DFT results

crystal, space group, case, theory, formation energy [eV]
Sr2Pt3PdAl4, P-4m2, "neutral Al-on-Pt antisite (4-fold site), 30-atom cell, from the pure elements", DFT (PBEsol), 1.86